Calculated properties

Crystal & System & Method & Ga-As distance (bond to the leaving group) [Å] & Magnitude of the imaginary frequency [cm-1] \\
\hline
second transition state in the aqueous oxidation of the Ga-As bond of Ga(OH)2(H2O)-AsH2 (a cluster model of GaAs) by H2O2 & 6 further explicit waters, etchant at 1 mol/L, multistep oxidation; at this point: As-O forms, Ga-As breaks, O-O breaks and H transfer & B3LYP-D4/C-PCM & 2.587 & 500 \\